NaTlO2 (space group R-3m) by r2SCAN meta-GGA => root mean square atomic displacement (Na, ∥ c, 298 K) 0.100 angstrom, rms displacement of Na perpendicular to c at 298 K 0.113 angstrom, root mean square atomic displacement (Tl, ∥ c, 298 K) 0.090 angstrom, rms displacement of Tl perpendicular to c at 298 K 0.067 angstrom, root mean square atomic displacement (O, ∥ c, 298 K) 0.090 angstrom, rms displacement of O perpendicular to c at 298 K 0.089 angstrom
Ni1 O5 Ti2 (space group Cmcm) by r2SCAN+U => rms displacement u_rms of O along [100] at T = 298 K 0.087 angstrom, rms displacement of O along the b axis at 298 K 0.074 angstrom, root mean square atomic displacement (O, ∥ c, 298 K) 0.075 angstrom